With PBEsol on HSE06 geometries, we obtain for a Mg substitutional on Al complexed with a Ga substitutional on Al in α-aluminium oxide (space group R-3c) (charge +1, spin 1, about C1 symmetry, nucleus: Al with 6 O at 1.82 to 1.99 Å, 6.59 Å from the atom with the most spin) a quadrupole coupling eQVzz/h of ²⁷Al of -2.85 MHz and a net spin on the atom (in its Voronoi cell) of -0.004 electrons. Calculations on Ge on Al's site next to a vacancy of Al in wurtzite AlN (space group P63mc) (charge -1, spin 1/2, about Cs symmetry, nucleus: Al with 4 N at 1.87 to 1.91 Å, 1.87 Å from the atom with the most spin) with HSE06 yield a quadrupole coupling eQVzz/h of ²⁷Al of 5.17 MHz, a field-gradient asymmetry η of 0.09, a net spin on the atom (in its Voronoi cell) of 0.000 electrons, a net s spin on the atom (in its PAW sphere) of -0.003 electrons, a net p spin on the atom (in its PAW sphere) of -0.005 electrons and a net d spin on the atom (in its PAW sphere) of 0.004 electrons.